DFT results

HSE06@PBE run on Zn3CS in R32 finished: computed maximum gap around the Fermi energy = 2.422 eV, computed gap between the highest occupied and lowest unoccupied levels = 2.422 eV
SevenNet-0 (machine-learned potential) run on TiCoNi2Al2 in P3m1, no. 156 finished: single-crystal elastic constant C44 = 34.93 GPa
GGA-PBE run on VWO4 in Pc, no. 7 finished: mean bond length at the W site for 7-fold coordination = 2.045 Å
GGA-PBE run on HfZrCN in P4/mmm, no. 123 finished: DOS within ~0.2 eV of EF = 0.237 states/eV per atom, average band velocity magnitude at EF = 8.481 10⁵ m/s
LDA run on Ge-III, (001) surface plane, H-terminated 3.6 Å slab (remark: doubtful: the cells may differ in a second way, such as a distortion that only some of them made, so their differences needn't come from the stated change) finished: ionization energy = 5.4 eV
r²SCAN run on Ni2SbPS6 in P31m, no. 157, two-dimensional crystal, 2 ML (remark: doubtful) finished: vacuum work function = 5.7 eV
RPBE run on Sr2TiSnO6 in P4mm, no. 99 (remark: doubtful: it includes the strain energy of another functional's geometry) finished: enthalpy of formation = -2.4 eV/atom
rev-vdW-DF2 run on RuCuBC in Amm2, no. 38, (010) surface plane, thickness t = 7.0 Å (remark: doubtful: it includes the strain energy of another functional's geometry) finished: γ_surf = 2.0 J m⁻²
r2SCAN+D3(BJ) run on TaSnS4 in P2/m, sheet, 1 layer finished: DOS within ~0.2 eV of EF = 0.419 states/eV per atom
GGA-PBE run on Sr2PbSn3O6, sheet (remark: doubtful: the cell and its end members may not have kept one structure) finished: mixing enthalpy ΔH_mix with respect to PbSnO2 and SrSnO2 in the same 2D structure = -18.63 meV atom⁻¹
LDA run on AlB2-type ZrB2 in P6/mmm, (11-20) surface, 7.9 Å film (remark: doubtful: it includes the strain energy of another functional's geometry) finished: γ_surf = 3.9 J m⁻²
r2SCAN+D3(BJ) run on chalcopyrite CuGaSe2 (remark: doubtful: it includes the strain energy of another functional's geometry) finished: enthalpy of formation = -0.6 eV/atom [lab value: formation enthalpy = -316.6 kJ/mol, or -0.8203 eV/atom]
GGA-PBE run on K2MnPI in Ima2, no. 46, neutral P-on-Mn antisite (P_Mn), 30 atoms per supercell (remark: not the ground state) finished: net spin magnetisation per cell = 24 μ_B, largest local spin magnetic moment μ_spin = 3.967 μ_B
PBE+D3(BJ) run on SnPtS2Se2 in P2/m, no. 10 finished: unit cell dimension a = 5.424 Å, lattice constant b = 3.734 Å, c = 6.403 Å, mass per unit volume = 6.862 g cm⁻³, average nearest-neighbor distance ⟨dNN⟩ = 2.478 Å, interaxial angle β in the conventional cell = 91.06 deg
GGA-PBE run on TaNb2N3 in P-6m2, no. 187, Ru-on-Nb substitution (Ru_Nb), on 1 of 8 sublattice sites finished: unit cell dimension a = 2.960 Å, c = 8.615 Å, mean dopant–neighbour distance over the 6 closest atoms = 2.322 Å, relative variation of the volume per atom = -0.149 %
LDA run on CuCoAl2 in P4/mmm, no. 123 finished: DOS within ~0.4 eV of EF = 0.429 states/eV per atom